Computed values

1. tetragonal FeNi6Rh (space group P4/mmm, tetragonal): r2SCAN + spin-orbit coupling magnetic anisotropy constant -0.92 MJ/m³, magnetic anisotropy energy -0.074 meV per magnetic atom
2. orthorhombic Sr2MgBi2 (space group Cmc2_1, orthorhombic): r2SCAN+rVV10 and r2SCAN hole polaron mass 0.46 m_e
3. tetragonal Ba3Zr2S7 (space group I4/mmm, tetragonal), holes: HSE06 + spin-orbit coupling highest power factor over relaxation time (with a coefficient of at least 100 microvolt per K, 300 K) 8.7 ×10¹⁰ W/(m K² s)
4. tetragonal HfMn2Si2 (space group I4/mmm, tetragonal): r2SCAN + spin-orbit coupling magnetic anisotropy constant 0.52 MJ/m³
5. Mn2Ti3O8 (space group C2/m): r2SCAN+U rms displacement at 298 K (Mn, a) 0.082 Å, rms displacement at 298 K (Mn, b) 0.083 Å, rms displacement at 298 K (Mn, c) 0.089 Å, rms displacement at 298 K (Ti, a) 0.091 Å, rms displacement at 298 K (Ti, b) 0.073 Å, rms displacement at 298 K (Ti, c) 0.076 Å
6. monoclinic Sr2Au6ZnGe (space group C2/m, monoclinic): DFT (r2SCAN) field gradient's asymmetry (Ge) 0.16
7. In3PO4 (space group P63), S on O's site, site 2b at 1/3 2/3 0.19: hybrid DFT (HSE06) (remark: further charges may be stable) transition level above valence band (0/-2) 1.09 eV, transition level below conduction band (0/-2) 0.09 eV
8. tetragonal Zn2SnSe4 (space group I-4, tetragonal), Mn(Sn) center: r2SCAN+rVV10 with HSE06 band edges transition level above valence band (+1/0) 0.27 eV, transition level below conduction band (+1/0) 1.50 eV
9. Im-3m W(100) on R3m GeTe(11-20): r2SCAN+rVV10 with HSE06 band edges (remark: this method failed a lab check: a barrier's change between two metals on one substrate) hole barrier 0.06 eV
10. hexagonal HfMn3B2 (space group P6/mmm, hexagonal): r2SCAN + spin-orbit coupling orbital moments (spins along c, Mn) 0.013 μB, orbital moments (spins along a, Mn) 0.008 μB
11. tetragonal BaCa2LaAu (space group P4/mmm, tetragonal): DFT (r2SCAN) field gradient Vzz (Au) 38.2 ×10²¹ V/m², field gradient's asymmetry (Au) 0.00, quadrupole coupling size (Au) 505 MHz, highest NQR line (Au) 252 MHz
12. K3Th2NpN6 (space group C2/m): DFT (r2SCAN) energy above hull 38 meV/atom
13. CuAsO4 (space group C2/m), As on Cu's site, in equilibrium with the phases into which the crystal would decompose: r2SCAN+rVV10 with HSE06 band edges (remark: further charges may be stable) formation energy with Fermi level at valence band top (charge +2) -0.74 eV, formation energy with Fermi level at valence band top (charge +1) 0.56 eV
14. triclinic C12H18MoS6 (space group P-1, triclinic): r2SCAN+rVV10 shifted to the HSE06 gap direct absorption at 589 nm 32 per μm
15. trigonal K2PdC2 (space group P-3m1, trigonal), absolute temperature 300 K: DFT (r2SCAN) four phonon percent of heat carrying phonons scattering 11, tunnelling percent of conductivity 3
16. BaLaAuSeS2 (space group Cmcm): r2SCAN+rVV10 and r2SCAN electron polaron mass 1.5 m_e
17. monoclinic HfFe2Pd8 (space group C2/m, monoclinic): r2SCAN + spin-orbit coupling orbital moments (spins along b, Hf) -0.013 μB, orbital moments (spins along b, Fe) 0.061 μB, orbital moments (spins along [0.53 0 1], Hf) -0.013 μB, orbital moments (spins along [0.53 0 1], Fe) 0.067 μB
18. trigonal potassium lithium sulphate, holes: r2SCAN + spin-orbit coupling highest power factor over relaxation time (600 K) 23 ×10¹⁰ W/(m K² s), highest power factor over relaxation time (900 K) 21 ×10¹⁰ W/(m K² s)
19. rhombohedral KScO2 (space group R-3m, rhombohedral), Sc(K) center, in the growth environment that most promotes this defect: r2SCAN with HSE06 band edges formation energy with Fermi level at valence band top (charge +1) -0.47 eV
20. tetragonal Fe4Co5 (space group I4/mmm, tetragonal): DFT (r2SCAN) lowest plasmon 8.79 eV, plasmonic quality −ε1/ε2 at 633 nm 0.17
21. double perovskite Ba2YSbO6, Y(Ba) center, in the growth environment that most promotes this defect: r2SCAN with HSE06 band edges (remark: further charges may be stable) formation energy with Fermi level in mid gap 1.86 eV
22. orthorhombic CsNa3P4O12·4H2O (space group Imm2, orthorhombic), holes: HSE06 + spin-orbit coupling (remark: The holes are so heavy that they may hop rather than move in bands, which the calculation assumes) Seebeck coefficient at 300 K (doping 1e+18 per cm³) 764 μV/K, Seebeck coefficient at 300 K (doping 1e+19 per cm³) 565 μV/K, Seebeck coefficient at 300 K (doping 1e+20 per cm³) 366 μV/K, Seebeck coefficient at 300 K (doping 1e+21 per cm³) 157 μV/K
23. tetragonal GaIrO4 (space group I4_1md, tetragonal): DFT (r2SCAN) sizes of spin moments (with spin-orbit coupling, Ir) 0.38 μB
24. orthorhombic Cd2GeAs4 (space group Pnma, orthorhombic): HSE06 + spin-orbit coupling undoped conductivity over relaxation time (a, 300 K) 1.9e-06 ×10¹⁸ per Ω m s